Computed values

bare TiN(100), W atom (in F5W; bonded to 5 F, and to N of the surface) of the adsorbed product of the step WF6 → WF5* + F*, coverage 0.86 per nm²
functional: r²SCAN+rVV10
remark: the program warned about the relaxation's electronic state; the product may have lower forms
shortest W–F bond length: 1.88 Å
longest W-F bond distance: 2.03 Å
W(adsorbate)-N(surface) bond distance: 2.01 Å
height along the surface normal, measured from the adsorbate-free slab's topmost heavy atom: 2.0 Å